[r2SCAN] luzonite AlGa3As4, boron interstitial, atomically ordered alloy: distance from the B atom to its nearest neighbour, Ga (charge +1) = 1.97 Å, distance from the B atom to its nearest neighbour, As (charge 0) = 1.92 Å, distance from the B atom to its nearest neighbour, As (charge -1) = 1.94 Å
[r2SCAN+rVV10] α-cristobalite SiO2(101) with a single-silanol surface concentration of 4.9 × 10¹⁴ cm⁻², reaction O-Si(SiCl3)Cl2* + H2O + NH3 → O-Si(SiCl3)Cl(OH)* + NH3·HCl (co-reactant's ligand exchange; following O-H* + Si2Cl6 → O-Si(SiCl3)Cl2* + HCl; the grafted Si is bonded to one O of the surface; SiCl3 = trichlorosilyl), A_cell = 1.63 nm² (remark: charges from the smooth valence density): Bader charge of the reacting Si atom at the transition state = 2.64 e, Bader charge of the reacting Cl atom at the transition state = -0.74 e, Bader charge of the reacting O atom at the transition state = -1.35 e, Bader charge of the reacting H atom at the transition state = 0.67 e, Bader charge of the reacting N atom at the transition state = -1.28 e
[HSE06-D3(BJ)//r2SCAN+rVV10] hydroxylated α-Al2O3(0001) with 15.3 bridging OH per nm², reaction O-H* + O-Zr(NEtMe)3* → (O)2Zr(NEtMe)2* + HNEtMe (later ligand exchange; following O-H* + Zr(NEtMe)4 → O-Zr(NEtMe)3* + HNEtMe; the grafted Zr is bonded to one O and two OH of the surface), A_cell = 1.37 nm²: calculated gap of the thin slab with its surface states (before the step) = 4.26 eV, highest occupied level of the slab (before the step, relative to vacuum) = -5.14 eV, lowest unoccupied level of the slab (before the step, relative to vacuum) = -0.87 eV, calculated gap of the thin slab with its surface states (at the transition state) = 4.46 eV, calculated gap of the thin slab with its surface states (after the step, with any gaseous product gone) = 4.20 eV, highest occupied level of the slab (after the step, with any gaseous product gone, relative to vacuum) = -5.17 eV
[r2SCAN] a-InGaZnO (In:Ga:Zn = 5:1:6), In atom (bonded to 5 O; to 6 O without the defect; 3.47 Å from the defect) at interstitial H (charge +1; as a hydroxyl; nearest metals Ga at 2.4 Å, In at 2.6 Å, Zn at 2.9 Å, In at 3.1 Å and In at 3.2 Å) (remark: such values missed their lab check, which had only other elements; a learned potential made the glass): quadrupole coupling C_Q of ¹¹⁵In = 186 MHz, field-gradient asymmetry η = 0.47
[rev-vdW-DF2 on r2SCAN+rVV10 geometries] amorphous Hf2Si2O5N2, reaction Si-O + NH3 → Si-NH2 + H-O of one molecule with one Si-O bond, at one 1.65 Å bond picked as typical, with the attacked Si bonded to 2 O and 2 N, and the leaving O to 1 Si and 2 Hf at angles of 85° and 133° to the bond (remark: the same calculation in r2SCAN+rVV10 missed its lab check on reaction energies; a learned potential made the glass; other bonds change too; the search is unsure in glasses with a metal; includes a lasting rearrangement of the glass): reaction energy (from the free gas and the empty glass, negative if favourable) = 1.65 eV
[ωB97M-V/SMD//B3LYP-D4] Int2 of Si-Ge bond breaking in SiF3-Ge(SiH3)3 by F⁻ in aqueous solution (cluster model of SiGe), 3 further explicit waters, etchant at 1 mol/L, associative path; at this point: adduct: Si-Ge Wiberg bond order (bond to the leaving group) = 0.70, intrinsic atomic orbital charge on the central Si = 1.79 e, intrinsic atomic orbital charge on the leaving Ge = -0.40 e, Si-O Wiberg bond order (new bond) = 0.36
[PBEsol on HSE06 geometries] β-Si3N4, niobium at the silicon position, charge 0, spin 1/2, about Cs symmetry, nucleus: Si with 4 N at 1.73 to 1.75 Å, 4.58 Å from the atom with the most spin: net spin on the atom (in its Voronoi cell) = 0.005 electrons
[TASK] interstitial Zn near a-SiO2 on a-InGaZnO4, model 2, 3.9 Å into the amorphous SiO2 from interface 2, bonded to 3 O at charge +2, unbonded at charge 0 (remark: one site in one model; not converged with the cell's size; its depth differs with its charge; the same calculation in HSE06 missed its lab check): effective correlation energy U (charge +1) = 0.36 eV